## trigonal Pb<sub>3</sub>Se<sub>2</sub>Te (P-3m1, trigonal), +1.5% (0001) biaxial strain
PW91 results
E(ε) − E(0): 2.835 meV/atom
mean in-plane stress σ<sub>∥</sub> (positive = tensile): 0.957 GPa

## HfSnS2Se2, sheet, +1.5% uniaxial strain along a shortest lattice vector, other dimensions held
DFT (PBEsol) results
E(ε) − E(0): 1.826 meV/atom
2D uniaxial stress σ (positive in tension): 1.036 N/m

## rhombohedral Ga<sub>6</sub>AlP<sub>3</sub>As<sub>4</sub> (R3m, rhombohedral), +2% (0001) biaxial strain
SevenNet-l3i5 (machine-learned potential) results
E(ε) − E(0): 7.524 meV/atom
mean in-plane stress σ<sub>∥</sub> (positive = tensile): 2.619 GPa

## tetragonal AgO<sub>4</sub>I (I-42m, tetragonal), -1% (001) biaxial strain
PBE+D3(BJ) results
E(ε) − E(0): 0.880 meV/atom
mean in-plane stress σ<sub>∥</sub> (positive = tensile): -0.715 GPa

## TaS<sub>2</sub> (tantalum sulfide), 2D sheet, isotropic in-plane strain of +1.2%
PET-OMAD-S (machine-learned potential) results
E(ε) − E(0): 3.830 meV/atom
average in-plane stress (tensile positive): 1.578 N/m

## orthorhombic AgCuS (silver copper sulfide) (Cmcm, orthorhombic), +1.5% (100) biaxial strain
PET-MAD-S 1.6 (machine-learned potential) results
E(ε) − E(0): 0.950 meV/atom
mean in-plane stress σ<sub>∥</sub> (positive = tensile): 0.444 GPa

## rhombohedral GaAlSb<sub>2</sub> (gallium aluminum antimonide) (R3m, rhombohedral), sheared by +3.38% between the [1-100] and [11-20] axes
r2SCAN meta-GGA results
E(ε) − E(0): 3.755 meV/atom
tangential stress: 1.221 GPa

## α-PbO (P4/nmm, tetragonal), +2.25% (001) biaxial strain, out-of-plane dimension fixed
rev-vdW-DF2 results
E(ε) − E(0): 6.991 meV/atom
mean in-plane stress σ<sub>∥</sub> (positive = tensile): 2.580 GPa

## rhombohedral GaInO<sub>3</sub> (gallium indium oxide) (R3c, rhombohedral), +3% (0001) biaxial strain
DFT (PBE) results
remark: doubtful
E(ε) − E(0): 21.64 meV/atom

## monoclinic BiVTe<sub>4</sub> (bismuth vanadium telluride) (P2/m, monoclinic), -3.6% (001) biaxial strain, out-of-plane dimension fixed
PET-OMat-S (machine-learned potential) results
remark: doubtful: it relaxed to a cell whose proportions differ from the given one's by over 8%
E(ε) − E(0): 15.41 meV/atom
mean in-plane stress σ<sub>∥</sub> (positive = tensile): -2.384 GPa

## trigonal InAl<sub>2</sub>N<sub>3</sub> (indium aluminum nitride) (P3m1, trigonal), -4.5% (0001) biaxial strain
DFT-LDA results
E(ε) − E(0): 62.54 meV/atom
mean in-plane stress σ<sub>∥</sub> (positive = tensile): -20.24 GPa

## tetragonal BaSrTi<sub>2</sub>O<sub>6</sub> (barium strontium titanium oxide) (P4/mmm, tetragonal), +1% [001] uniaxial strain, lateral dimensions fixed
r2SCAN+D3(BJ) results
E(ε) − E(0): 1.258 meV/atom
σ<sub>uniaxial</sub> (tensile > 0): 3.233 GPa

## trigonal Ge<sub>9</sub>Si<sub>7</sub> (P3m1, trigonal), +1.5% (10-10) biaxial strain
Tersoff (force field) results
E(ε) − E(0): 5.325 meV/atom
mean in-plane stress σ<sub>∥</sub> (positive = tensile): 2.608 GPa

## tetragonal InNaO (indium sodium oxide) (P4/mmm, tetragonal), +1.5% (001) biaxial strain, out-of-plane dimension fixed
CHGNet 0.3.0 (machine-learned potential) results
E(ε) − E(0): 1.816 meV/atom
mean in-plane stress σ<sub>∥</sub> (positive = tensile): 1.041 GPa

## HfZrSnGeO8 (Pm), -1.5% uniaxial strain along [001]
PET-OMat-S (machine-learned potential) results
E(ε) − E(0): 1.253 meV/atom
σ<sub>uniaxial</sub> (tensile > 0): -2.085 GPa

## orthorhombic CrMoN<sub>2</sub> (chromium molybdenum nitride) (Pmm2, orthorhombic), +2% (001) biaxial strain, out-of-plane dimension fixed
PET-OMat-S (machine-learned potential) results
E(ε) − E(0): 18.21 meV/atom
mean in-plane stress σ<sub>∥</sub> (positive = tensile): 14.62 GPa

## orthorhombic LiC (lithium carbide) (Immm, orthorhombic), +4.5% (001) biaxial strain, out-of-plane dimension fixed
MACE-MPA-0 (machine-learned potential) results
E(ε) − E(0): 21.25 meV/atom
mean in-plane stress σ<sub>∥</sub> (positive = tensile): 5.258 GPa

## HfZr2TiO8 (Pm), +3.6% shear strain between [010] and [100]
DFT (PBE) results
E(ε) − E(0): 1.054 meV/atom
tangential stress: 1.683 GPa

## Nb2Ti3W3N8 (P3m1), +3% biaxial strain in the (0001) plane
PET-OMAD-S (machine-learned potential) results
E(ε) − E(0): 31.30 meV/atom
mean in-plane stress σ<sub>∥</sub> (positive = tensile): 16.03 GPa

## antiferrodistortive SrTiO<sub>3</sub>, -3.6% (001) biaxial strain
DFT (PBE) results
E(ε) − E(0): 32.30 meV/atom
mean in-plane stress σ<sub>∥</sub> (positive = tensile): -11.92 GPa

## rhombohedral Pb<sub>2</sub>SnTiO<sub>6</sub> (lead tin titanium oxide) (R3m, rhombohedral), -0.8% uniaxial deformation along [0001]
PET-OMat-S (machine-learned potential) results
E(ε) − E(0): 0.478 meV/atom
σ<sub>uniaxial</sub> (tensile > 0): -1.404 GPa

## tetragonal perovskite PbTiO<sub>3</sub>, +2.4% (100) biaxial strain, out-of-plane dimension fixed
DFT (PBE) results
E(ε) − E(0): 6.775 meV/atom
mean in-plane stress σ<sub>∥</sub> (positive = tensile): 3.211 GPa

## monoclinic Cd<sub>4</sub>SSe<sub>3</sub> (Cm, monoclinic), +2% uniaxial deformation along [010]
MACE-MPA-0 (machine-learned potential) results
E(ε) − E(0): 1.315 meV/atom
σ<sub>uniaxial</sub> (tensile > 0): 0.721 GPa

## tetragonal Al-Fe-Co-Ni compound Al<sub>3</sub>FeCo<sub>2</sub>Ni<sub>2</sub> (I4mm, tetragonal), +1.6% [100] uniaxial strain, lateral dimensions fixed
MACE-MPA-0 (machine-learned potential) results
E(ε) − E(0): 2.839 meV/atom
σ<sub>uniaxial</sub> (tensile > 0): 4.709 GPa

## hexagonal CSi<sub>5</sub> (P-6m2, hexagonal), +1% (0001) biaxial strain
Tersoff (force field) results
E(ε) − E(0): 2.357 meV/atom
mean in-plane stress σ<sub>∥</sub> (positive = tensile): 2.286 GPa

## trigonal Cd<sub>6</sub>S<sub>3</sub>SeTe<sub>2</sub> (P3m1, trigonal), +2% (11-20) biaxial strain
DFT-LDA results
E(ε) − E(0): 5.061 meV/atom
mean in-plane stress σ<sub>∥</sub> (positive = tensile): 1.554 GPa

## LiAsF6 (R-3), -2% uniaxial strain along [11-20]
PET-OMAD-S (machine-learned potential) results
E(ε) − E(0): 0.431 meV/atom
σ<sub>uniaxial</sub> (tensile > 0): -0.581 GPa

## PtSSe, 2D sheet, isotropic in-plane strain of -0.8%
SevenNet-0 (machine-learned potential) results
E(ε) − E(0): 0.703 meV/atom
average in-plane stress (tensile positive): -0.359 N/m

## sinoite (Si<sub>2</sub>N<sub>2</sub>O), -1% uniaxial deformation along [001]
PET-OMat-S+D3(BJ) (machine-learned potential) results
E(ε) − E(0): 1.106 meV/atom
σ<sub>uniaxial</sub> (tensile > 0): -2.993 GPa

## trigonal Ta-W-Al compound TaWAl<sub>10</sub> (P312, trigonal), +2.4% uniaxial deformation along [11-20]
DFT (PBE) results
E(ε) − E(0): 5.146 meV/atom
σ<sub>uniaxial</sub> (tensile > 0): 4.288 GPa

## trigonal WMo<sub>3</sub>N<sub>4</sub> (tungsten molybdenum nitride) (P-3m1, trigonal), +4.5% (0001) biaxial strain
PET-OMat-S (machine-learned potential) results
E(ε) − E(0): 79.04 meV/atom
mean in-plane stress σ<sub>∥</sub> (positive = tensile): 25.12 GPa

## ZrTiS4 (P-3m1), +1.2% biaxial strain in the (0001) plane
PBE+D3(BJ) results
E(ε) − E(0): 2.660 meV/atom
mean in-plane stress σ<sub>∥</sub> (positive = tensile): 1.909 GPa